When the (100) surface of tungsten molybdenum germanide (WMo$_2$Ge$_6$) (Fmmm) (7.0 Å film) is calculated with r2SCAN, the mean NN distance is 2.569 Å, the height difference between the highest and lowest nuclei in the film is 4.886 Å and the shortest interatomic contact is 2.544 Å. We ran r2SCAN on the (100) surface of intermetallic Mg$_3$IrCu (Cmcm) (8.9 Å film) and found that its mean NN distance is 2.594 Å, its height difference between the highest and lowest nuclei in the film is 7.503 Å and its shortest interatomic contact is 2.539 Å. When a slab cut parallel to the (11$\bar{2}$0) plane of As1 Pd2 Te1 (about 8 Å thick, with S for the outermost Te) is calculated with PBEsol, the mean NN distance is 2.473 Å, the vertical distance between the top and bottom atoms is 5.858 Å and the d$_{NN}$ between a substituted site and the rest of the film is 2.427 Å. When potassium gallium hydride (KGaH) (C2/m) is calculated with r2SCAN (remark: doubtful), the mean NN distance is 2.057 Å. When the (010) surface of Cl1 O3 Se1 Tb1 (Pnma) (3.5 Å film) is calculated with PBEsol, the mean NN distance is 1.969 Å, the height difference between the highest and lowest nuclei in the film is 2.566 Å and the shortest interatomic contact is 1.712 Å. We ran PBEsol on the (001) surface of CdHgTe2 (Pnma) (12.0 Å film) and found that its mean NN distance is 2.751 Å, its height difference between the highest and lowest nuclei in the film is 10.26 Å and its shortest interatomic contact is 2.727 Å. When the (11$\bar{2}$0) surface of cesium praseodymium sulfide (CsPrS$_2$) (R$\bar{3}$m) (8.4 Å film) is calculated with PBEsol, the mean NN distance is 2.877 Å, the height difference between the highest and lowest nuclei in the film is 6.782 Å and the shortest interatomic contact is 2.650 Å. We ran r2SCAN on the (010) surface of vanadium ruthenium oxide (VRuO$_3$) (P$\bar{1}$) (16.9 Å film) (remark: doubtful) and found that its mean NN distance is 1.924 Å, its height difference between the highest and lowest nuclei in the film is 16.57 Å and its shortest interatomic contact is 1.707 Å. When the (100) surface of CaFeO3 (Pnma) (10.5 Å film) is calculated with r2SCAN, the mean NN distance is 1.940 Å, the height difference between the highest and lowest nuclei in the film is 9.952 Å and the shortest interatomic contact is 1.707 Å. We ran HSE06 on the (11-20) surface of BaSrTe2 (R3m) (9.4 Å film) and found that its mean NN distance is 3.243 Å, its height difference between the highest and lowest nuclei in the film is 7.223 Å and its shortest interatomic contact is 3.167 Å. When the (110) surface of intermetallic ScZrRuIr (F$\bar{4}$3m) (4.5 Å film) is calculated with r2SCAN, the mean NN distance is 2.636 Å, the height difference between the highest and lowest nuclei in the film is 2.454 Å and the shortest interatomic contact is 2.603 Å. We ran r2SCAN on the (001) surface of tantalum titanium oxide (TaTi$_2$O$_6$) (P4$_2$/mnm) (8.9 Å film) and found that its mean NN distance is 1.897 Å, its height difference between the highest and lowest nuclei in the film is 7.463 Å and its shortest interatomic contact is 1.874 Å. When the (010) surface of Ta4W3 (Cm) (8.0 Å film) is calculated with r2SCAN, the mean NN distance is 2.642 Å, the height difference between the highest and lowest nuclei in the film is 6.351 Å and the shortest interatomic contact is 2.519 Å. When the (001) surface of uranium ruthenium carbide (U$_2$RuC$_2$) (I4/mmm) (6.2 Å film) is calculated with PBEsol, the mean NN distance is 2.257 Å, the height difference between the highest and lowest nuclei in the film is 4.291 Å and the shortest interatomic contact is 2.145 Å. We ran r2SCAN+D3(BJ) on a sheet of Mo3S2Se3Te (Cm) (1 layer) and found that its mean NN distance is 2.479 Å, its vertical distance between the top and bottom atoms is 3.632 Å, its length of lattice vector a is 3.297 Å and its b-axis lattice constant is 17.08 Å. We ran PBEsol on a (001) film of DySe (about 12 Å thick, with Y for the outermost Dy) and found that its mean NN distance is 2.798 Å, its vertical distance between the top and bottom atoms is 8.949 Å and its d$_{NN}$ between a substituted site and the rest of the film is 2.719 Å. When the (010) surface of intermetallic Co$_6$Ga$_5$Al (Cmmm) (18.1 Å film) is calculated with r2SCAN, the mean NN distance is 2.427 Å, the height difference between the highest and lowest nuclei in the film is 16.46 Å and the shortest interatomic contact is 2.372 Å. When the (010) surface of Cd2 Mg1 S1 Te2 (Cm) (6.6 Å film) is calculated with HSE06, the mean NN distance is 2.564 Å, the height difference between the highest and lowest nuclei in the film is 4.973 Å and the shortest interatomic contact is 2.368 Å. We ran r2SCAN on the (110) surface of Sr3In4Ge2 (C2/m) (8.6 Å film) and found that its mean NN distance is 2.955 Å, its height difference between the highest and lowest nuclei in the film is 7.103 Å and its shortest interatomic contact is 2.760 Å. When the (001) surface of intermetallic YNiIn$_2$ (Cmcm) (3.6 Å film) is calculated with r2SCAN, the mean NN distance is 2.699 Å, the height difference between the highest and lowest nuclei in the film is 2.863 Å and the shortest interatomic contact is 2.664 Å. We ran r2SCAN on the (010) surface of molybdenum nitride (Mo$_2$N$_3$) (Cm) (17.1 Å film) and found that its mean NN distance is 2.011 Å, its height difference between the highest and lowest nuclei in the film is 15.73 Å and its shortest interatomic contact is 1.887 Å. We ran PBEsol on a (11-20) film of Y4C2Te (about 7 Å thick (on the ordered crystal's own axes), with S for the outermost Te) and found that its mean NN distance is 2.373 Å, its vertical distance between the top and bottom atoms is 5.702 Å and its d$_{NN}$ between a substituted site and the rest of the film is 2.793 Å. When the (110) surface of rhodium cobalt selenide (Rh$_2$CoSe$_6$) (C2/m) (14.3 Å film) is calculated with r2SCAN, the mean NN distance is 2.385 Å, the height difference between the highest and lowest nuclei in the film is 13.74 Å and the shortest interatomic contact is 2.279 Å. When the (010) surface of tin sesquiselenide (Pnma) (8.0 Å film) is calculated with r2SCAN, the mean NN distance is 2.573 Å, the height difference between the highest and lowest nuclei in the film is 7.883 Å and the shortest interatomic contact is 2.495 Å. When the (001) surface of iron aluminum germanide (FeAlGe) (P4/nmm) (16.4 Å film) is calculated with r2SCAN, the mean NN distance is 2.426 Å, the height difference between the highest and lowest nuclei in the film is 13.84 Å and the shortest interatomic contact is 2.386 Å. When the (010) surface of rubidium potassium carbide (RbKC$_2$) (Pnma) (5.7 Å film) is calculated with HSE06, the mean NN distance is 2.081 Å, the height difference between the highest and lowest nuclei in the film is 3.000 Å and the shortest interatomic contact is 1.256 Å. When the (110) surface of Co2PtNi2Al5 (P4/mmm) (6.0 Å film) is calculated with r2SCAN, the mean NN distance is 2.448 Å, the height difference between the highest and lowest nuclei in the film is 4.405 Å and the shortest interatomic contact is 2.386 Å. When the (100) surface of ErPdAsP (P4/nmm) (3.9 Å film) is calculated with PBEsol, the mean NN distance is 2.485 Å, the height difference between the highest and lowest nuclei in the film is 2.643 Å and the shortest interatomic contact is 2.279 Å. When the (100) surface of intermetallic ScMo$_5$ (C2/m) (14.3 Å film) is calculated with r2SCAN, the mean NN distance is 2.619 Å, the height difference between the highest and lowest nuclei in the film is 12.91 Å and the shortest interatomic contact is 2.256 Å. When a sheet of TiMo4S8Se2 (Cm) (1 layer) is calculated with r2SCAN+D3(BJ), the mean NN distance is 2.416 Å, the vertical distance between the top and bottom atoms is 3.310 Å, the length of lattice vector a is 3.220 Å and the b-axis lattice constant is 28.07 Å. We ran HSE06 on the (11-20) surface of RbScHgBr6 (P312) (3.5 Å film) and found that its mean NN distance is 2.604 Å, its height difference between the highest and lowest nuclei in the film is 3.584 Å and its shortest interatomic contact is 2.455 Å. When the (110) surface of intermetallic Nb$_2$WMo (Fm$\bar{3}$m) (9.0 Å film) is calculated with r2SCAN, the mean NN distance is 2.732 Å, the height difference between the highest and lowest nuclei in the film is 6.759 Å and the shortest interatomic contact is 2.719 Å.